First-principles data

LiPbHoSe3 (Pnma) by r2SCAN+rVV10 => shear modulus G 28 GPa, elastic modulus (E) 71 GPa
CuHgSe2 (I-42d) by HSE06 => calculated E_gap 0.00 eV
Rh6Mg5Ge (123) (Immm) by r²SCAN => specific surface energy 1.74 J m⁻²
LiAlS2 (Pna21) by HSE06 => calculated E_gap 5.34 eV
Mg2CaSb2 (P-3m1) by a thermal average over PBEsol's bands (fitted to HSE06's) => electron conductivity mass m*c from the HSE06 band structure 0.305 m₀
Bi4GeS7 (P-3m1) by BSE on r2SCAN => linear dichroism in S K-edge XAS 0.19 Mb, BSE core-exciton binding energy of the first S K-edge peak -0.8 eV
Co23Zr6 (Fm-3m) by r²SCAN => formation energy from the elements -0.20 eV per atom
ZrLa4N5 (C2/m) by r2SCAN, with independent particles => optical constant k of the film at 248 nm 1.27, film refractive index at 248 nm 2.83
rock-salt BaO (Fm-3m) by HSE06 => calculated E_gap 3.32 eV [observed: band gap 3.98 eV (NaCl structure, 2 K, direct, at X)]
SnSc2Te4 (C2/m) by r2SCAN with the gap of HSE06, with independent particles => maximum principal index of refraction at λ = 1310 nm 3.84
NiHf2 (111) (I4/mcm), spin polarisation off by r²SCAN => work function φ 3.81 eV
PtOsSc2 (Fm-3m) by r2SCAN with spin-orbit coupling => signed inversion gap at the r2SCAN level (positive if normal, negative if inverted) -0.60 eV
Ag2Pd5Th (I4/mmm) by r²SCAN => ωp,mid/ωp,max (principal values) 0.71, solar absorptance αs (flat surface) 43 %, visible light transmittance of a film 10 nm thick 20 %, −Re(ε)/Im(ε) at a wavelength of 633 nm 0.00, reflectance (633 nm) 54 %, polarised reflectance contrast ΔR at 633 nm 4 points
Nb7SrO9 (P4/mmm) by r²SCAN => r2SCAN square-wire resistivity ρ (w = 8 nm, T = 300 K, any SOC correction included) 52.1 micro-ohm cm, electron Drude lifetime τD at room temperature from r2SCAN, with spin–orbit correction if any 13.1 fs, electrical resistivity due to phonon scattering at 77 K in the Ziman approximation, using r2SCAN with any correction for spin-orbit interaction 4.20 micro-ohm cm, Drude plasma frequency calculated with r2SCAN 2.99 eV, r2SCAN phonon-limited temperature coefficient of resistivity α at room temperature with any correction for spin-orbit coupling 0.407 % per K, ρ_max/ρ_min over directions (r2SCAN, SOC-corrected where applicable) 3.58
Al2Zr4S (C2/m) by r²SCAN => volumetric mass density 5.34 g/cm^3, energy above the convex hull of competing phases 41 meV/atom, cohesion energy 5.53 eV per atom, DOS(EF) 0.63 per eV per atom
NbCuO3 (C2/m) by Boltzmann equation in r2SCAN => relative coherence contribution to the lattice thermal conductivity at room temperature (BTE, r2SCAN) 30.01 %, ratio of maximum to minimum directional lattice thermal conductivity at room temperature from the Boltzmann transport equation with the r2SCAN functional 2.18, κ_lat along the lowest-conductivity axis (T = 300 K, BTE, r²SCAN) 1.14 W m⁻¹ K⁻¹, average phonon broadening relative to mode frequency at room temperature from the BTE with the r2SCAN functional 6.01 %, r2SCAN BTE lattice thermal conductivity at room temperature, averaged over x, y and z 1.67 W m⁻¹ K⁻¹, mean phonon thermal conductivity κph at room temperature and 50 nm grain size calculated with the r2SCAN functional 1.3 W m⁻¹ K⁻¹